rVV10 predicts that VHfCa₂Sb₄ in P2/m has a calculated E_gap of 0.00 eV.
hybrid DFT (HSE06) predicts that Ba3SrTa2Se9 in P-3m1 (remark: doubtful: it includes the strain energy of another functional's geometry) has a ΔE_f of -1.50 eV atom⁻¹.
DFT (PBEsol) gives Sn4SiGe3 in Pmm2 (+4.5% shear strain between [001] and [100]) a density of states N(E) averaged over approximately E_F ± 0.2 eV of 0.132 states/eV per atom, a strain-induced change in total energy of 5.914 meV/atom and a shearing stress (τ) of 1.507 GPa.
vdW-DF2 predicts that ZnLaGe in Imma (remark: doubtful: it includes the strain energy of another functional's geometry) has a ΔE_f of -0.50 eV atom⁻¹.
mBEEF gives Al₃BP₃As in Pmm2 (ε_biax = -0.75% in the (001) plane) a calculated lowest direct bandgap of 1.310 eV.
DFT (r2SCAN) gives RhRuZrZn in F4̄3m a density of states N(E) averaged over approximately E_F ± 0.2 eV of 0.650 states/eV per atom, a Fermi-surface average of v_F of 4.498 10⁵ m/s, a direction-averaged Drude plasma frequency of 5.136 eV and an orientationally averaged ρλ figure of merit of 9.678 10⁻¹⁶ Ω m².
WC predicts that ZnCuLa₂Si₂ in P6̄m2 has a calculated E_gap of 0.00 eV.
DFT (r2SCAN) gives CsBrF₂ in P6₃/mmc a mean atomic volume of 31.1 Å^3/atom.
r2SCANh gives CuC₄N₂H₄Cl₂ in C2/m (external pressure of 1.5 GPa) a calculated E_gap of 2.27 eV.
r2SCAN+D3(BJ) gives VS₂ in R3̄m (ε_biax = +1.6% in the (0001) plane) a cell length a of 3.220 angstrom, a lattice constant c of 17.73 angstrom, a crystal density of 3.601 g/cc, a mean nearest-neighbour (NN) spacing of 2.349 angstrom, a min. V–1NN distance of 2.349 angstrom and a longest V–X distance (X = first-shell neighbor) of 2.349 angstrom.
vdW-DF-cx predicts that Ga2SbSe in C2/m has a density of states N(E) averaged over approximately E_F ± 0.4 eV of 0.378 states/eV per atom.
r2SCAN-L predicts that InSb₃N₂As₂ in P3m1 has a calculated E_gap of 0.33 eV.
DFT (LDA) predicts that ZrLuGe in P4/nmm has a mean atomic volume of 20.9 Å^3/atom.
vdW-DF-cx gives LaGa2Cu3O6 in C2/m a mean atomic volume of 13.1 Å^3/atom.
DFT (r2SCAN) gives Sn₂Ge₉Si in P3m1 (remark: without LO-TO splitting) a highest Γ-point phonon frequency of 381 cm-1.
PET-OMAD-S (machine-learned potential) gives chalcopyrite AlAgS₂ (-2% strain applied along the [001] axis) a strain-induced change in total energy of 0.855 meV/atom and a σ (uniaxial, tension positive) of -0.609 GPa.
PET-MAD-S 1.6+D3(BJ) (machine-learned potential) gives Zn₃CdSe₂Te₂ in Cm (ε_biax = +3.6% in the (001) plane) (remark: without LO-TO splitting) a highest Γ-point phonon frequency of 200 cm-1.
DFT (LDA) predicts that AlBNP in Pmc2₁ has a mean atomic volume of 11.3 Å^3/atom.
PBEsol+D3(BJ) predicts that NaH₂N in P4̄2₁m (ε_biax = -0.5% in the (001) plane) has a strain-induced change in total energy of 0.099 meV/atom and an average in-plane stress (tensile positive) of -0.362 GPa.
MS0 predicts that K₃HF₂ in P3̄m1 has a ΔE_f of -1.95 eV atom⁻¹.
DFT (PBEsol) gives Co₃Pd₂ in I4/mmm a density of states N(E) averaged over approximately E_F ± 0.4 eV of 1.097 states/eV per atom, a near-E_F spin polarization of -61.80 %, a highest phonon frequency at q = 0 for the cell used in the calculation of 257.0 cm-1 and a max. atomic spin moment m_s of 1.869 Bohr magnetons.
r2SCAN+D3(BJ)-ATM gives InCd₂AgS₄ in I4̄2m (ε_biax = -4.5% in the (001) plane) (remark: doubtful) a static ε_r of 9.2.
DFT (LDA) predicts that Ti₃Se in R3̄c has a lowest ω_opt(Γ) (< 0 if imaginary) of -51.45 cm-1.
DFT (r2SCAN) predicts that VTi₂Si₂Ge in Cmmm has a density of states N(E) averaged over approximately E_F ± 0.2 eV of 0.559 states/eV per atom, a direction-averaged Drude plasma frequency of 4.366 eV and an orientationally averaged ρλ figure of merit of 11.79 10⁻¹⁶ Ω m².
DFT (r2SCAN) gives Ga₂PtCuTi₂ in P6̄m2 a ΔE_f of -0.61 eV atom⁻¹.
PET-OMAD-S+D3(BJ) (machine-learned potential) predicts that HgGa4As4Se in R3m has a lowest ω_opt(Γ) (< 0 if imaginary) of 19.77 cm-1.
DFT (r2SCAN) gives Zn₄SeS₃F₄ in P1 a mean atomic volume of 20.1 Å^3/atom.
SevenNet-0 (machine-learned potential) gives Ni₂Y₂Te in P6̄m2 (ε_biax = +2% in the (0001) plane) a mean atomic volume of 23.0 Å^3/atom.
DFT (PBEsol) gives Al₅GaN₅As in R3 a calculated lowest direct bandgap of 1.681 eV.
hybrid DFT (HSE06) gives ZnCuIrCa in R3m a lowest ω_opt(Γ) (< 0 if imaginary) of 86.93 cm-1.
hybrid DFT (HSE06) gives Mg₂CaN₂O₈ in P3̄ a m_e* of 0.57 m0.
DFT (PBEsol) gives baddeleyite-type TiO2 in P21/c (+1.5% biaxial strain in the (001) plane) a strain-induced change in total energy of 5.287 meV/atom and an average in-plane stress (tensile positive) of 5.715 GPa.